At the r²SCAN level, caustic soda (NaOH) in Imm2, #44 (remark: without LO-TO splitting) shows a top zone-centre optical mode of 3735 cm-1.

At the r²SCAN level, AgCu2Se2 in P-421m, #113 shows an E_form of -0.16 eV per atom.